With mBJ, we obtain for orthorhombic HgTl2Se2 (Pbam) a hole conductivity effective mass (directional harmonic mean) of 1.620 m₀. With PBEsol, we obtain for the (110) surface of TaPtZn2 (P4mm) (6.0 Å film) a vacuum work function of 4.60 eV. Calculations on yttrium at the tungsten position in 2H-tungsten telluride (P6_3/mmc) (1 in 8) with HLE17 (remark: doubtful) yield a M_tot per cell of 0.978 μB. Calculations on tetragonal AgPdSrGe2 (I-4m2) with r2SCAN+rVV10 yield a density of electronic states g(E) within roughly 0.4 eV on either side of the Fermi level of 0.419 states/eV per atom. Calculations on the tetragonal IrSrGe3(100) surface (I4mm) (6.7 Å film) with HSE06 yield a vacuum work function of 3.86 eV. With HSE06, we obtain for a neutral Ca vacancy in CaLaPdCu (F-43m) (32-atom cell) a density of electronic states g(E) within roughly 0.4 eV on either side of the Fermi level of 0.562 states/eV per atom. Calculations on a neutral gallium monovacancy in trigonal Ga2Mg2S5 (P-3m1) (36-atom cell, from the pure elements) with r2SCAN+rVV10 (remark: doubtful: it includes the strain energy of another functional's geometry) yield an E_f of 5.24 eV. Calculations on monoclinic Zn2CaCs2SeS3 (Cm) with r²SCAN yield an E_f of -1.47 eV per atom. Calculations on a (111) film of YbIn3 (about 8 Å thick, with Pb for the outermost In) with LDA+SOC (remark: doubtful) yield a density of electronic states g(E) within roughly 0.2 eV on either side of the Fermi level of 2.383 states/eV per atom. Calculations on barium at the niobium position in CuAu-type IrNb (1 in 16) with MACE-MPA-0 (machine-learned potential) yield an energy of substitution of 4.76 eV. Calculations on manganese at the chromium position in trigonal CrNb2Ta3C6 (P3m1) (1 in 4) with PBEsol yield a density of electronic states g(E) within roughly 0.4 eV on either side of the Fermi level of 0.379 states/eV per atom, a spin polarization near the Fermi level of 8.32 %, a M_tot per cell of 6.638 μB and a highest spin magnetic moment among all atomic sites of 1.840 μB. With HISS, we obtain for monoclinic CdPb2SeTe2 (C2/m) (remark: doubtful) a CBM effective mass of 0.21 m₀.